Calculated properties

Nb13Au3 (space group Pmmm, No. 47) / r2SCAN meta-GGA / V/N 17.9 Å3/atom
K(UO2)2(C2O4)2(OH)·2H2O (space group P21/m, No. 11) / r²SCAN+U / V/N 13.4 Å3/atom
La2MnGe3 (space group Fmmm, No. 69) / r2SCAN meta-GGA / V/N 23.5 Å3/atom
CoV3S6 (space group P6322) / r2SCAN meta-GGA / V/N 15.7 Å3/atom
Ni3In2Sn (space group P6/mmm) / r2SCAN meta-GGA / V/N 17.0 Å3/atom
Mg2GaAs (space group R-3m, No. 166) / r2SCAN meta-GGA / V/N 21.6 Å3/atom
La2MgPd4Sn3 (space group P-4m2, No. 115) / r2SCAN meta-GGA / V/N 22.5 Å3/atom
KAg2RhCl8 (space group P-1, No. 2) / r²SCAN+rVV10 / V/N 23.4 Å3/atom
Ni2Zn2Ge (space group P-3m1, No. 164) / r2SCAN meta-GGA / V/N 13.4 Å3/atom
KNa2PO3S (space group Cm, No. 8) / r2SCAN meta-GGA / V/N 16.4 Å3/atom
ordered In0.5Ga0.5Se0.5S0.5 (space group P3m1, No. 156) / r²SCAN+rVV10 / V/N 25.3 Å3/atom
La3Zn2Sn (space group P-3m1) / r2SCAN meta-GGA / V/N 28.2 Å3/atom
Na3BaYb2BiSb2 (space group Amm2) / r²SCAN+rVV10 / V/N 30.3 Å3/atom
ScNi9Sn2 (space group P4/mmm) / r2SCAN meta-GGA / V/N 12.5 Å3/atom
InSnAsSe (space group P3m1) / r²SCAN+rVV10 / V/N 29.1 Å3/atom
CaCo(AsO4)F (space group C2/c, No. 15) / r²SCAN+U / V/N 12.4 Å3/atom
C8H4FNO2 (space group P21/c) / r²SCAN+rVV10 / V/N 10.1 Å3/atom
Ag2ZnFeO4 (space group P2/m) / r²SCAN+U / V/N 12.3 Å3/atom
Li2HgGa2Br6 (space group P-1) / r²SCAN+rVV10 / V/N 31.8 Å3/atom
YZr2Cu (space group Immm) / r2SCAN meta-GGA / V/N 22.2 Å3/atom
BaInF5 (space group P212121, No. 19) / r2SCAN meta-GGA / V/N 14.2 Å3/atom
Ti3Te5 (space group P-1, No. 2) / r²SCAN+rVV10 / V/N 25.9 Å3/atom
W2RuB2 (space group P4/mnc, No. 128) / r2SCAN meta-GGA / V/N 11.1 Å3/atom
SrPd3 (space group R-3m, No. 166) / r2SCAN meta-GGA / V/N 19.3 Å3/atom